{"formula": "NbNaN₂", "sg": "No. 166", "xc": "DFT (r2SCAN)", "negative of the reaction energy for O₂ uptake [eV per molecule]": 6.72, "gravimetric O₂ uptake in the first step [%]": 14.8}
{"formula": "Tl₃BS₃", "sg": "No. 11", "xc": "r2SCAN+rVV10", "negative of the reaction energy for O₂ uptake [eV per molecule]": 6.48, "gravimetric O₂ uptake in the first step [%]": 3.3}
{"formula": "Th₂Y₂Ca₄Te₁₁", "sg": "No. 164", "case": "species: O2", "xc": "r2SCAN+rVV10", "negative of the reaction energy for O₂ uptake [eV per molecule]": 9.65, "gravimetric O₂ uptake in the first step [%]": 0.7}
{"formula": "VPS3", "sg": "P-31m", "case": "species: O2", "xc": "r2SCAN+rVV10", "negative of the reaction energy for O₂ uptake [eV per molecule]": 5.94, "gravimetric O₂ uptake in the first step [%]": 9.0}